Calculated properties

Compound & Case & Method & Remark & Principal ⁹¹Zr hyperfine value (smallest in size) [MHz] & Principal ⁹¹Zr hyperfine value (middle in size) [MHz] & Principal ⁹¹Zr hyperfine value (largest in size) [MHz] \\
\hline
monoclinic zirconium(IV) oxide & La_Zr–Ti_Zr, charge 0, spin 1/2, about C1 symmetry, nucleus: Zr with 7 O at 2.02 to 2.36 Å, 2.18 Å from the atom with the most spin & HSE06 hybrid DFT & a lower, rearranged state exists; the isotropic part is numerically unsure by about 3 MHz; the isotropic part lacks core polarization & 11.9 & 13.5 & 14.0 \\